{"compound": "wurtzite AlN(0001) capacitor with Ru(0001) electrodes under short-circuit boundary conditions", "system": "8 cation planes thick, hcp Ru strained to fit the film, abrupt single-domain model, with 1/3 N removed for each outermost cation at its top interface, polarized away from the top interface, at the interface that the polarization points toward", "method": "r2SCAN+rVV10", "remark": "not checked against measurements", "areal density of contacts from the film's Al to the electrode's Ru [per nm²]": 24.0, "shortest length of contacts from the film's Al to the electrode's Ru [Å]": 2.60, "mean length of contacts from the film's Al to the electrode's Ru [Å]": 2.85}